Relaxed structures from a DFT study of these cases:
- an O vacancy with added H near the interface of amorphous HfO2 on amorphous In2O3
- an O vacancy near the interface of amorphous HfO2 on amorphous In2O3

They can include metastable forms and reference structures, such as a clean host or a free molecule. Learned potentials proposed many of the starting structures, and made any amorphous part.

A periodic cell (Hf40In52O157, charge +2), relaxed in HSE06:
249
Lattice="11 0 0 0 11 0 0 0 26.2338" pbc="T T T"
O 7.772 3.687 0.012
O 10.799 9.469 0.002
Hf 7.669 8.107 0.217
Hf 5.679 5.362 0.35
O 9.477 7.141 0.258
O 5.748 9.423 0.313
O 0.023 4.528 0.374
In 1.843 5.643 0.411
O 3.959 6.328 0.461
O 0.977 0.777 0.645
In 9.789 0.25 0.659
O 7.659 0.916 0.78
O 2.691 3.636 1.027
O 2.735 9.597 1.147
In 4.235 8.182 1.33
In 5.667 0.304 1.449
In 0.718 2.897 1.476
O 6.544 7.034 1.57
O 8.601 9.357 1.632
O 3.719 1.226 1.659
In 10.721 8.248 1.868
O 9.844 1.985 1.969
O 1.509 7.1 1.97
In 7.861 2.845 2.094
O 5.572 4.543 2.152
In 2.048 0.11 2.481
O 6.052 1.969 2.69
In 4.164 3.036 2.731
O 0.894 4.645 2.937
O 0.227 10.024 3.045
O 8.164 4.673 3.19
O 1.273 1.903 3.348
O 4.29 7.442 3.334
In 7.503 9.29 3.339
O 5.604 10.172 3.285
In 6.312 6.03 3.457
In 10.098 5.317 3.64
In 2.335 6.377 3.708
O 10.016 7.4 3.685
In 10.213 1.514 4.037
O 8.187 2.028 4.139
O 3.442 4.507 4.146
O 7.153 7.637 4.409
O 2.649 10.551 4.542
In 6.293 0.964 4.649
O 4.302 2.037 4.691
In 1.559 3.564 4.668
In 4.219 9.041 4.793
O 10.376 3.453 4.961
In 0.77 9.55 5.018
O 7.903 10.483 4.956
O 2.24 7.998 5.156
In 8.071 3.764 5.328
O 6.286 5.109 5.403
O 1.254 5.577 5.522
In 8.901 7.553 5.562
O 10.708 0.454 5.726
O 9.171 5.537 5.708
In 4.733 3.743 5.847
O 5.069 10.714 6.134
In 3.196 0.874 6.167
O 6.64 2.488 6.248
O 10.331 8.865 6.422
O 1.823 2.542 6.451
O 4.595 7.969 6.609
In 9 10.54 6.689
In 10.758 4.821 6.867
In 2.59 6.726 6.878
O 7.59 7.904 7.139
O 4.108 5.252 7.196
In 5.95 6.396 7.202
O 4.199 2.37 7.505
In 0.349 1.601 7.612
O 1.899 10.932 7.681
O 9.861 3.134 7.759
In 5.699 9.448 7.821
In 6.041 1.493 7.975
O 7.413 10.848 8.048
O 1.501 5.004 8.111
O 10.129 0.101 8.434
O 1.544 7.698 8.371
O 9.827 5.968 8.522
In 2.944 3.647 8.562
O 7.197 5.231 8.613
In 0.475 9.423 8.588
O 4.743 0.001 9.036
In 8.214 7.257 9.041
O 5.956 7.797 9.061
O 1.558 2.157 9.438
In 9.088 4.008 9.487
In 0.641 6.194 9.546
O 9.68 8.803 9.633
In 2.765 0.385 9.67
O 6.523 2.358 9.771
In 8.665 10.898 10.024
O 4.085 4.369 10.07
In 6.11 4.404 10.192
O 1.489 9.945 10.434
O 10.794 4.545 10.595
O 9.458 1.898 10.687
O 6.779 10.134 10.822
In 5.609 0.873 10.998
O 7.964 7.391 11.145
In 5.772 8.079 11.099
In 0.462 2.64 11.233
O 7.974 4.317 11.308
O 3.682 7.47 11.285
O 3.633 1.158 11.447
O 0.653 7.071 11.405
O 5.832 5.941 11.639
In 9.81 8.256 11.701
In 3.771 5.43 11.883
In 2.077 8.582 11.88
O 2.032 4.194 12.011
O 9.131 10.262 12.061
In 8.421 2.63 12.479
O 6.87 1.252 12.585
In 0.265 5.34 12.702
In 7.669 5.942 12.714
O 1.052 1.391 12.951
In 3.064 2.512 13.033
O 10.375 3.517 13.038
O 4.739 3.709 13.021
O 5.918 8.819 13.087
O 9.561 6.737 13.245
O 0.253 8.956 13.266
In 7.308 10.337 13.251
In 10.425 10.86 13.548
O 3.162 9.052 13.593
O 3.927 6.046 14.011
O 9.302 1.538 14.153
O 7.399 3.719 14.227
O 6.474 6.32 14.441
O 0.82 6.313 14.52
Hf 4.728 7.952 14.507
O 3.764 1.225 14.605
O 1.694 3.772 14.583
In 2.409 10.663 14.556
Hf 5.495 4.413 14.719
Hf 0.192 2.574 14.783
O 8.903 9.4 14.773
Hf 10.444 7.806 14.942
O 6.942 0.395 15.239
O 0.577 0.364 15.263
Hf 2.476 5.581 15.449
Hf 8.052 2.365 15.687
O 9.84 3.688 15.796
O 3.78 3.996 15.834
O 6.158 8.53 15.81
O 1.055 8.578 15.899
O 9.048 6.539 15.963
O 3.499 7.266 16.149
O 3.799 9.973 16.059
Hf 5.024 0.716 16.188
O 6.02 2.655 16.287
Hf 7.123 6.934 16.459
O 5.849 5.377 16.638
Hf 8.089 10.174 16.581
O 9.123 0.932 16.723
O 1 2.216 16.826
Hf 2.525 8.749 17.099
O 10.084 9.63 17.202
Hf 0.037 0.468 17.362
Hf 2.731 3.14 17.37
Hf 9.525 4.969 17.361
O 1.898 5.082 17.369
O 8.159 3.345 17.542
O 3.692 1.26 17.64
O 6.16 10.693 17.574
O 7.856 8.428 17.736
Hf 6.341 4.054 17.987
O 10.638 6.767 18.036
O 1.689 10.475 18.106
O 7.724 5.704 18.284
O 4.429 3.632 18.429
O 10.786 4.303 18.746
O 2.296 7.729 18.812
Hf 9.845 8.495 18.895
O 8.276 10.431 18.949
O 5.741 7.543 19.061
Hf 6.437 9.472 19.103
O 10.548 1.358 19.171
Hf 1.169 5.949 19.211
Hf 3.054 0.263 19.432
O 2.208 2.814 19.485
O 4.259 9.682 19.494
O 3.177 5.628 19.873
O 6.148 4.387 20.11
O 8.632 7.544 20.097
Hf 0.254 2.986 20.209
Hf 3.873 7.49 20.207
Hf 7.023 6.372 20.282
O 10.467 9.91 20.26
Hf 9.051 0.589 20.375
O 4.297 1.496 20.441
Hf 4.083 3.615 20.393
O 0.211 7.471 20.47
O 7.258 1.721 20.705
O 0.452 4.897 21.069
O 6.732 10.074 21.093
O 8.489 5.131 21.201
O 1.936 10.849 21.172
O 9.575 2.502 21.321
O 5.375 6.839 21.409
Hf 0.818 9.112 21.639
Hf 5.746 0.798 21.779
Hf 7.45 3.503 21.806
O 2.672 8.038 21.774
Hf 9.791 6.592 21.861
O 3.112 4.333 22.01
O 1.059 2.42 22.085
O 7.748 7.471 22.24
O 9.162 0.106 22.333
O 5.378 2.824 22.253
O 9.962 8.548 22.624
O 4.185 0.004 22.789
Hf 7.947 9.494 22.891
Hf 2.328 1.005 23.001
Hf 1.254 4.427 22.992
O 6.399 4.866 23.048
O 0.684 6.504 23.017
Hf 10.112 1.772 23.316
Hf 6.216 6.856 23.391
O 8.117 2.765 23.526
O 6.733 0.327 23.604
Hf 4.403 4.272 23.581
O 6.069 8.873 23.681
O 1.155 9.073 23.712
O 4.334 6.349 23.755
Hf 2.51 7.308 23.841
O 0.655 0.568 23.909
O 9.383 6.249 23.946
O 2.971 2.707 23.954
O 10.658 3.646 23.955
O 2.369 5.206 24.486
Hf 4.921 10.282 24.592
Hf 10.414 7.913 24.664
O 8.522 8.998 24.779
O 3.473 8.835 24.875
O 3.031 0.339 24.968
O 9.262 1.159 25.072
Hf 7.341 1.812 25.168
O 6.804 6.559 25.337
In 9.413 4.742 25.37
O 5.017 3.813 25.465
O 1.253 7.42 25.522
O 5.409 1.082 25.648
Hf 1.729 9.951 25.624
In 3.51 2.187 25.951

A periodic cell (Hf40In52O157, charge +2), relaxed in HSE06:
249
Lattice="11 0 0 0 11 0 0 0 26.2338" pbc="T T T"
O 7.773 3.708 0.029
O 10.828 9.495 0.002
Hf 7.684 8.133 0.227
Hf 5.724 5.366 0.349
O 9.508 7.2 0.316
O 5.774 9.425 0.299
O 0.062 4.53 0.387
In 1.885 5.651 0.42
O 4.002 6.332 0.461
O 1 0.79 0.644
In 9.797 0.264 0.662
O 7.662 0.946 0.77
O 2.721 3.64 1.026
O 2.767 9.606 1.133
In 4.26 8.184 1.335
In 5.68 0.311 1.443
In 0.749 2.897 1.487
O 3.734 1.232 1.65
O 6.574 7.037 1.571
O 8.607 9.406 1.632
In 10.747 8.253 1.885
O 9.861 1.994 1.968
O 1.542 7.107 1.974
In 7.869 2.846 2.101
O 5.597 4.543 2.149
In 2.071 0.112 2.478
O 6.063 1.966 2.7
In 4.181 3.038 2.728
O 0.916 4.646 2.942
O 0.25 10.023 3.042
O 8.183 4.674 3.191
O 4.312 7.438 3.335
In 7.514 9.296 3.34
O 5.609 10.165 3.269
O 1.291 1.901 3.352
In 6.326 6.032 3.459
In 10.117 5.315 3.643
In 2.352 6.373 3.714
O 10.042 7.4 3.696
In 10.227 1.517 4.037
O 8.202 2.03 4.141
O 3.459 4.506 4.144
O 7.176 7.638 4.404
O 2.661 10.548 4.536
In 6.299 0.962 4.65
O 4.303 2.035 4.688
In 1.58 3.561 4.673
In 4.229 9.039 4.79
O 10.397 3.453 4.959
In 0.783 9.549 5.021
O 7.908 10.489 4.954
O 2.251 7.997 5.154
In 8.079 3.763 5.33
O 6.297 5.106 5.399
O 1.267 5.573 5.522
In 8.915 7.546 5.565
O 10.715 0.447 5.72
O 9.184 5.531 5.707
In 4.745 3.737 5.846
O 5.077 10.708 6.124
In 3.204 0.866 6.167
O 6.645 2.486 6.244
O 10.343 8.861 6.424
O 1.829 2.535 6.458
O 4.602 7.964 6.6
In 9.006 10.534 6.686
In 10.767 4.803 6.863
In 2.599 6.72 6.877
O 7.597 7.895 7.137
O 4.112 5.244 7.188
In 5.951 6.387 7.199
O 4.207 2.36 7.499
In 0.352 1.583 7.611
O 9.86 3.115 7.747
O 1.901 10.915 7.67
In 5.708 9.438 7.817
In 6.046 1.478 7.968
O 7.414 10.838 8.032
O 1.503 4.987 8.105
O 10.13 0.086 8.432
O 1.551 7.681 8.371
O 9.831 5.947 8.519
In 2.936 3.62 8.553
O 7.2 5.211 8.596
In 0.474 9.405 8.58
In 8.217 7.233 9.031
O 5.938 7.772 9.044
O 4.738 10.986 9.02
O 1.557 2.13 9.438
In 9.094 3.978 9.482
In 0.643 6.173 9.541
O 9.678 8.789 9.626
In 2.766 0.361 9.667
O 6.523 2.334 9.768
O 4.08 4.356 10.05
In 8.668 10.875 10.03
In 6.107 4.378 10.167
O 1.488 9.924 10.425
O 10.802 4.51 10.583
O 9.464 1.868 10.682
O 6.779 10.11 10.773
In 5.609 0.84 10.99
O 7.955 7.367 11.124
In 5.782 8.069 11.081
In 0.467 2.596 11.242
O 7.971 4.279 11.293
O 3.636 1.134 11.446
O 0.647 7.049 11.394
O 3.69 7.47 11.368
O 5.825 5.923 11.599
In 9.793 8.239 11.688
In 3.772 5.404 11.867
In 2.049 8.575 11.893
O 2.035 4.159 11.989
O 9.111 10.243 12.082
In 8.418 2.594 12.472
O 6.866 1.218 12.579
In 0.259 5.301 12.673
In 7.649 5.898 12.688
O 1.089 1.343 12.985
In 3.073 2.511 13.027
O 10.384 3.471 13.021
O 4.751 3.697 13.006
O 5.907 8.819 13.059
O 9.537 6.691 13.205
O 0.22 8.922 13.251
In 7.296 10.323 13.29
O 3.122 9.083 13.605
In 10.387 10.808 13.616
O 3.892 5.989 14
O 9.293 1.528 14.153
O 7.39 3.704 14.213
O 6.449 6.286 14.396
Hf 4.67 7.9 14.418
O 0.799 6.283 14.477
In 2.421 10.753 14.511
O 3.815 1.262 14.615
O 1.68 3.752 14.564
Hf 5.477 4.38 14.729
Hf 0.179 2.557 14.798
O 8.895 9.409 14.8
Hf 10.395 7.743 14.898
O 0.575 0.352 15.295
O 6.94 0.422 15.267
Hf 2.437 5.565 15.441
Hf 8.044 2.393 15.69
O 9.835 3.699 15.793
O 6.005 8.476 15.759
O 3.752 4 15.854
O 9.019 6.509 15.928
O 0.931 8.5 15.934
O 3.419 7.286 16.09
O 3.677 10.051 16.117
Hf 5.007 0.699 16.247
O 6.014 2.671 16.306
Hf 7.076 6.955 16.399
O 5.84 5.382 16.623
Hf 8.095 10.261 16.62
O 9.172 0.995 16.709
O 1.009 2.234 16.838
Hf 2.439 8.741 17.065
O 10.096 9.687 17.293
Hf 0.057 0.489 17.403
Hf 2.72 3.163 17.404
Hf 9.499 4.988 17.365
O 1.843 5.107 17.371
O 8.147 3.375 17.552
O 7.86 8.458 17.571
O 6.138 10.624 17.577
O 3.701 1.286 17.708
Hf 6.339 4.099 18.004
O 10.532 6.773 18.092
O 1.697 10.483 18.149
O 7.723 5.753 18.293
O 4.431 3.667 18.434
O 10.756 4.324 18.78
O 2.217 7.76 18.826
Hf 9.726 8.518 18.891
O 8.253 10.529 18.869
O 5.65 7.483 18.983
Hf 6.5 9.383 19.14
O 10.537 1.363 19.208
Hf 1.116 5.959 19.222
Hf 3.091 0.211 19.457
O 2.187 2.92 19.498
O 4.309 9.665 19.584
O 3.132 5.644 19.865
O 8.094 8.077 19.943
O 6.134 4.42 20.129
Hf 0.24 2.999 20.225
Hf 3.851 7.495 20.168
Hf 7.014 6.441 20.293
O 10.403 9.888 20.277
Hf 9.008 0.593 20.373
Hf 4.069 3.639 20.387
O 4.227 1.528 20.51
O 0.015 7.421 20.506
O 7.249 1.772 20.685
O 0.436 4.88 21.149
O 8.542 5.18 21.109
O 6.816 10.159 21.101
O 1.921 10.816 21.18
O 9.56 2.513 21.343
O 5.391 6.961 21.404
Hf 0.779 9.089 21.637
Hf 5.76 0.827 21.787
Hf 7.484 3.537 21.776
O 2.603 7.999 21.75
O 3.16 4.386 22.021
Hf 9.897 6.442 22.034
O 1.076 2.399 22.077
O 7.844 7.379 22.232
O 9.193 0.1 22.344
O 5.425 2.836 22.29
O 9.989 8.485 22.674
Hf 8.007 9.47 22.849
O 4.208 10.991 22.778
Hf 2.344 0.983 22.978
Hf 1.339 4.359 23.043
O 6.436 4.913 22.996
O 0.733 6.436 23.079
Hf 10.125 1.763 23.318
Hf 6.244 6.889 23.384
O 8.133 2.814 23.529
O 6.748 0.364 23.607
Hf 4.462 4.285 23.576
O 6.124 8.902 23.63
O 4.369 6.36 23.742
O 1.167 9.068 23.712
Hf 2.535 7.305 23.84
O 0.676 0.567 23.912
O 2.959 2.729 23.928
O 10.692 3.63 23.967
O 9.432 6.223 24.055
O 2.43 5.202 24.525
Hf 4.955 10.291 24.577
Hf 10.438 7.939 24.73
O 3.506 8.846 24.847
O 8.536 9.005 24.777
O 3.057 0.352 24.948
O 9.271 1.182 25.074
Hf 7.34 1.825 25.149
O 6.822 6.589 25.332
In 9.446 4.669 25.401
O 5.061 3.811 25.454
O 1.296 7.439 25.538
O 5.414 1.088 25.644
Hf 1.759 9.964 25.615
In 3.522 2.198 25.936
